Simulation summary

Calculations on an O atom (bonded to 1 In, 2 Ga and 1 Zn; 2.75 Å from the defect) at interstitial H (charge +1; as a hydroxyl; nearest metals Ga at 2.5 Å, Ga at 2.6 Å, In at 2.6 Å, In at 2.7 Å and In at 2.7 Å) in a-InGaZnO4 obtained at a quenching rate of 3 K ps⁻¹ with r²SCAN (remark: not checked against measurements; a learned potential made the glass; without the cell's charged background, about 0.2 eV higher per unit of positive charge; with the core hole its sign may differ) yield a ΔE_B(O 1s, initial state) with respect to the pristine-film O average of 0.26 eV and an initial-state contribution to the O 1s binding energy shift, referenced to the same atom with no defect present of 0.27 eV.